{"formula": "Cl diffusion into the Si-terminated PtSi(011) surface", "case": "axes b < a < c, 1.3 Cl atoms/nm², from its most stable site on the surface to that 2.37 to 4.73 Å deep", "xc": "rev-vdW-DF2", "remark": "not checked against measurements; rough, as the saddle is mainly a motion of other atoms; the saddle leads to a state with a displaced host atom", "ΔE_ZPE (transition state minus initial state) [eV]": 0, "pre-exponential factor at 300 °C [s⁻¹]": 1.1e+12}
{"formula": "outward hopping of atomic H at the Cu(100) facet", "case": "6 H* per cell, areal density 10.2 nm⁻², weakest-binding H emerging from its minimum-energy site ≤ 2.15 Å deep to its minimum-energy surface site, other H* staying adsorbed", "xc": "rev-vdW-DF2", "remark": "not checked against measurements; a host atom moved far off its site; metastable, as a structure with another adatom moved lies lower; rough, as the saddle is mainly a motion of other atoms; the saddle leads to a state with another adatom moved", "ΔE_ZPE (transition state minus initial state) [eV]": -0.08, "pre-exponential factor at 300 °C [s⁻¹]": 1.1e+13}